Computed values

formula & symmetry & method & Sm 5d orbital occupancy per atom & centroid of the occupied Sm 5d PDOS (E$_F$ = 0) [eV] & Ni 3d orbital occupancy per atom & centroid of the occupied Ni 3d PDOS (E$_F$ = 0) [eV] & Ga 4s orbital occupancy per atom & centroid of the occupied Ga 4s PDOS (E$_F$ = 0) [eV] \\
\hline
SmNiGa$_2$ & Cmmm, No. 65 & r2SCAN & 2.1 & -2.23 & 8.8 & -1.99 & 1.1 & -6.64 \\